Computed values

Calculations on InHg2AgS4 [Cm, No. 8] with HSE06 hybrid DFT yield a computed bandgap energy of 0.7 eV.

With mTASK, we obtain for Pb6ZnBa [P4/mmm, No. 123] a computed bandgap energy of 0.0 eV.

Calculations on Ni2Ge3Si [Aem2] with MS-B86bl yield a computed bandgap energy of 0.0 eV.

With TASK, we obtain for CAuClSe [Cmcm] (-0.5% biaxial strain in the (010) plane) a computed bandgap energy of 2.8 eV.